compound & space group & system & theory & remark & result \\
\hline
Ba1 P2 Ti1 & R$\bar{3}$m, #166 & - & PET-MAD-S 1.6 (machine-learned potential) & - & incompressibility 74 GPa \\
Ag3 Cu1 Zn1 & Cm, #8 & - & PET-MAD-S 1.6 (machine-learned potential) & - & incompressibility 96 GPa \\
S1 Se1 W1 & Pm, #6 & - & rev-vdW-DF2 & - & hole effective mass m$_{h}$* harmonically averaged over directions 0.797 m_0 \\
Al1 As1 Hf2 Ni2 & I$\bar{4}$2d, #122 & ε_[001] = +1%, uniaxial & GW (G₀W₀@HSE06) & - & calculated E$_{g}$ (direct) 1.112 eV \\
cubic KCdF$_{3}$ & Pm$\bar{3}$m, #221 & at the lattice parameters of RbCdF$_{3}$ & r2SCAN+rVV10 & doubtful & hole effective mass m$_{h}$* harmonically averaged over directions 1.023 m_0 \\
Ba1 Cu1 P1 Te4 & I$\bar{4}$, #82 & - & DFT-PBEsol & without LO-TO splitting & highest phonon wavenumber at q = 0 (without LO–TO splitting) 323 cm⁻¹ \\
Au1 Sb1 Zr1 & Pnma, #62 & - & DFT-PBEsol & - & mean atomic volume 20.9 Å³ per atom \\
Al4 Li1 Mg1 & F$\bar{4}$3m, #216 & - & MACE-MPA-0 (machine-learned potential) & - & lowest ω$_{opt}$(Γ) (< 0 if imaginary) 107.3 cm⁻¹ \\